Computed values

orthorhombic CuInSbSe₄ (Imma) by hybrid DFT (HSE06) -> formation energy -0.35 eV/atom